Calculated properties

formula, space group, functional, computed smallest direct gap [eV]
SrCaMg4Al4N8, "P1, No. 1", r²SCAN, 3.116
ordered Ba3As1.5P0.5, "Cm, No. 8", r2SCAN0, 1.669